Simulation summary

* orthorhombic ordered ZnS0.5Se0.25Te0.25 [Ama2]: PET-OMAD-S (machine-learned potential) shear modulus (Hill average) 27.84 GPa, Young's modulus (Hill average) 72.81 GPa, highest zone-centre vibration of the computed cell 311.6 cm⁻¹, energy relative to the I-42m order 11.02 meV/atom, Poisson's ratio (Hill average) 0.308, longitudinal speed of sound in a polycrystal 4.476 km/s
* RuNiCo4 [C2/m]: SevenNet-l3i5 (machine-learned potential) shear modulus (Hill average) 92.67 GPa, Young's modulus (Hill average) 240.4 GPa, Poisson's ratio (Hill average) 0.297, longitudinal speed of sound in a polycrystal 5.935 km/s, transverse speed of sound in a polycrystal 3.190 km/s, elastic Debye temperature 462.9 K
* La6Sn3N2 [I4/mmm]: MACE-MPA-0 (machine-learned potential) shear modulus (Hill average) 19.31 GPa, Young's modulus (Hill average) 50.62 GPa, elastic constant C11 68.33 GPa, elastic constant C12 48.65 GPa, elastic constant C13 25.10 GPa, elastic constant C33 70.21 GPa
* tetragonal BaPbO2 [P4/mmm], in the BaCaO2 lattice: MACE-MPA-0 (machine-learned potential) shear modulus (Hill average) 41.34 GPa, Young's modulus (Hill average) 110.5 GPa, elastic constant C11 152.1 GPa, elastic constant C12 103.3 GPa, elastic constant C13 69.96 GPa, elastic constant C33 227.1 GPa
* orthorhombic ordered Cd0.25Hg0.75S0.25Te0.75 [Pmm2]: Stillinger-Weber (force field) shear modulus (Hill average) 17.36 GPa, Young's modulus (Hill average) 46.28 GPa, Poisson's ratio (Hill average) 0.333, longitudinal speed of sound in a polycrystal 3.043 km/s, transverse speed of sound in a polycrystal 1.523 km/s, elastic Debye temperature 161.4 K
* YSc4Ni5 [P4/mmm]: MACE-MPA-0 (machine-learned potential) shear modulus (Hill average) 41.31 GPa, Young's modulus (Hill average) 109.1 GPa, elastic constant C11 172.4 GPa, elastic constant C12 65.99 GPa, elastic constant C13 65.33 GPa, elastic constant C33 174.0 GPa
* tetragonal LiIn5S4Se4 [P-42m]: SevenNet-0 (machine-learned potential) shear modulus (Hill average) 12.47 GPa, Young's modulus (Hill average) 31.56 GPa, elastic constant C11 37.00 GPa, elastic constant C12 24.35 GPa, elastic constant C13 14.56 GPa, elastic constant C33 27.38 GPa
* SnGeSi3 [Imm2]: PET-OMat-S (machine-learned potential) shear modulus (Hill average) 44.14 GPa, Young's modulus (Hill average) 108.4 GPa, Poisson's ratio (Hill average) 0.228, Vickers hardness (empirical estimate) 6.665 GPa, longitudinal speed of sound in a polycrystal 5.707 km/s, transverse speed of sound in a polycrystal 3.387 km/s